{"compound": "Al3AuCa3", "space_group": "C2/m", "method": "r²SCAN", "orbital-resolved DOS at E_F for Ca 3d (eV⁻¹ per Ca atom)": 0.49, "orbital-resolved DOS at E_F for Au 5d (eV⁻¹ per Au atom)": 0.088, "orbital-resolved DOS at E_F for Al 3p (eV⁻¹ per Al atom)": 0.79}
{"compound": "CaO12Pb3Zr4", "space_group": "P1", "method": "r²SCAN", "average Bader charge of Ca [e]": 1.62, "average Bader charge of Pb [e]": 1.38, "average Bader charge of Zr [e]": 2.66, "average Bader charge of O [e]": -1.36}
{"compound": "HoTe2Tl", "space_group": "R-3m", "method": "r²SCAN+rVV10", "bulk/shear modulus ratio": 1.63, "v_l [km/s]": 2.95, "v_t [km/s]": 1.71, "average speed of sound [km/s]": 1.90, "T_D [K]": 175, "lower limit of lattice thermal conductivity [W/(m K)]": 0.34}
{"compound": "Sc5Ga2As", "space_group": "Amm2", "method": "r²SCAN", "plasma energy ħω_p [eV]": 1.16, "rms Fermi velocity ⟨v_F²⟩^(1/2) [×10⁵ m/s]": 1.38, "resistivity–mean free path product (ρλ) [×10⁻¹⁶ Ω m²]": 54.9, "smallest intraband plasma frequency [eV]": 0.85, "largest principal value of ω_p [eV]": 1.33, "resistivity–mean free path product along the best axis [×10⁻¹⁶ Ω m²]": 43.2}